Computed values

We ran r²SCAN on Bi16Mg7InO48 (Fmmm, orthorhombic) and found that its total magnetic moment per atom is 0.00 μ_B/atom. When Mo2PtAs (C2/m, monoclinic) is calculated with r²SCAN, the total magnetic moment per atom is 0.00 μ_B/atom. When Sm5Tl2 (C2/c) is calculated with r²SCAN (remark: 4f moments left out), the total magnetic moment per atom is 0.00 μ_B/atom. We ran r2SCAN+rVV10 on fergusonite LuNbO4 (C2/c) and found that its total magnetic moment per atom is 0.00 μ_B/atom.